Simulation summary

| Crystal | Symmetry | System | Method | Result |
|---|---|---|---|---|
| diamond cubic silicon | Fd-3m | pair made of a carbon substitutional and a zinc substitutional, charge -1, spin 1/2, about Cs symmetry, nucleus: Si with 4 Si at 2.36 to 2.38 Å, 2.37 Å from the atom with the most spin, mean of 2 alike | HSE06 | atomic spin population (Voronoi partitioning) 0.049 electrons; s-orbital spin population in the atom's PAW sphere 0.003 electrons; N_p↑ − N_p↓ in the atom's PAW sphere 0.017 electrons; d-projected spin magnetization within the atom's PAW sphere 0.003 electrons |
| 4H-SiC | P63mc | Cr on Si's site, 4H polytype, charge -2, spin 2, on the quasi-cubic site of Si, about C3v symmetry, nucleus: Cr with 4 C at 2.05 to 2.07 Å, part of the defect and with the most spin | DD-PBE0 on HSE06 geometries | atomic spin population (Voronoi partitioning) 3.286 electrons |